Computed values

tetragonal BaTiO3(110) covered by cubic Pt(110), lattice match 2 by r2SCAN+rVV10 (remark: this method failed a lab check: work of separation) => separation work 1.57 J/m²
monoclinic As2Se3(010) covered by orthorhombic ZrO2(110) by r2SCAN+rVV10 => separation work 0.449 J/m², shortest distance across the interface 1.92 angstrom, interfacial dipole -0.387 eV
hexagonal ZnO(10-10) covered by cubic Si(100), lattice match 4 by r2SCAN+rVV10 => separation work 1.81 J/m², shortest distance across the interface 1.72 angstrom, interfacial dipole 0.629 eV
P-3m1 PdTe2(0001) on F-43m ZnTe(110) by r2SCAN+rVV10 (remark: this method failed a lab check: work of separation) => separation work 0.240 J/m²
rhombohedral intermetallic Rh3InSn [R-3m, no. 166] by r²SCAN => elastic shear modulus 60 GPa, Young's modulus E 159 GPa
P42/mnm ZnF2(110) on F-43m SiC(110) by r2SCAN+rVV10 with HSE06 band edges => valence band step from SiC to ZnF2 -4.28 eV, conduction band step from SiC to ZnF2 -0.347 eV
SiO2/HfO2 (amorphous, dipole layer: Ga oxide) by r²SCAN (remark: a learned potential made the glass) => V_th shift 0.137 V, thickness added by the inserted layer 2.05 angstrom, ΔE per cation vs. crystalline oxide 0.316 eV
hexagonal AlN(10-10) covered by cubic DyH2(111) by r2SCAN+rVV10 => shortest distance across the interface 1.66 angstrom, interfacial dipole 0.0295 eV
rhombohedral CuAlO2(11-20) covered by hexagonal BeO(10-10) by r2SCAN+rVV10 => separation work 0.887 J/m², shortest distance across the interface 1.68 angstrom, interfacial dipole -0.239 eV
BeGa5SiBAs8 [P-42m] by G₀W₀@r2SCAN (with r2SCAN's spin-orbit coupling added) => computed direct QP gap (G₀W₀+SOC) 1.67 eV, computed minimum direct gap minus fundamental gap from G0W0 with spin-orbit coupling 0.42 eV
ScSi on top of InGaAs2(001) by r2SCAN with HSE06 band edges (remark: this method failed a lab check: a barrier's change between two contacts on one III–V crystal; this method failed a lab check: a barrier's change between two nitrides or other such compounds on Si or Ge) => n-type Schottky barrier -0.402 eV, p-type Schottky barrier 0.921 eV
cubic YSb(100) covered by tetragonal IrO2(110) by r2SCAN+rVV10 => separation work 2.42 J/m², shortest distance across the interface 2.19 angstrom, V_CPD 1.93 eV